Computed values

When the P$_\text{Si}$-v$_\text{Hf}$ complex in zircon-type hafnium silicate (q = -3, C2v) is calculated with RPBE at r²SCAN's lattice, the mean P–O distance (defect P to 2 O neighbours) is 1.506 Å.